Calculated properties

formula; system; functional; remark; result
β-Si3N4(0001), surface coverage 6.0 OH nm⁻² and 6.0 NH nm⁻²; reaction O-H* + ZnEt2 → O-ZnEt* + C2H6 (first ligand exchange), A = 1.50 nm² per surface cell; r²SCAN+rVV10; -; "zero-point correction to the activation barrier (from the adsorbed state) -0.12 eV; zero-point correction to the transition-state energy (relative to the separated reactants) -0.11 eV; zero-point correction to the adsorption energy before reaction 0.01 eV; zero-point correction to the reaction energy (from the separated reactants to the separated products) 0.00 eV"
half-SH, half-H terminated Ge(100)-(2×1) surface (one of each per dimer, every SH on the same side of the row); etch step (*Ge)2(*GeH)Ge(SH) + H2O(g) + H2O(g) → (*Ge)2(*GeH)Ge(OH) + H2O(g) + H2S(g) (H2O replacing SH, with a second H2O as the proton's relay), Ge site with initial Ge–S 2.26 Å and Ge–Ge 2.45/2.46/2.50 Å, 1.28 nm² cell; r²SCAN+rVV10; -; "zero-point correction to the activation barrier (from the adsorbed state) -0.13 eV; zero-point correction to the transition-state energy (relative to the separated reactants) 0.06 eV; zero-point correction to the co-adsorption energy of both molecules before reaction 0.19 eV; zero-point correction to the reaction energy (from the separated reactants to the separated products) -0.06 eV"
amorphous SiO2 with 4.1 × 10¹⁴ OH groups/cm²; "reaction O-H* + O-Mg(OH)* → (O)2Mg* + H2O (condensation; following O-H* + MgCp2 → O-Mg(C5H5)* + CpH and then O-Mg(C5H5)* + H2O → O-Mg(OH)* + CpH; the grafted Mg is bonded to one O and two OH of the surface), in-plane supercell area of 1.45 nm²"; r²SCAN+rVV10; "one patch of a glass that a learned potential made; the starting surface has a lower form"; "zero-point correction to the activation barrier -0.08 eV; zero-point correction to the reaction energy (to the separated products) -0.07 eV"